DFT results

| Formula | Case | Functional | Remark | log10 of the uptake-rate selectivity for bare Si over Si$_2$N$_2$O at 250 °C | log10 of the uptake-rate selectivity for bare Si over Si$_2$N$_2$O at 400 °C | log10 of the uptake-rate selectivity for bare Si over Si$_2$N$_2$O at 550 °C |
|---|---|---|---|---|---|---|
| bare Si(100), with buckled dimers (p(2×2)) versus amorphous Si2N2O with 1.7 NH2, 3.4 OH and 3.4 NH per nm² | initial uptake of SnCl4 with no inhibitor, precursor at 10 Pa | transition-state theory on optB88-vdW//r²SCAN+rVV10 (no better than guessing on published processes) | r2SCAN+rVV10 missed its lab check on sticking probabilities; first steps on ideal surfaces, not a film's selectivity; one patch of a glass that a learned potential made; the slab has a lower form; this approach missed its lab check on selectivity; uptake on Si2N2O may be too high; uptake on bare Si may be too high | 1.7 | 2.3 | 2.7 |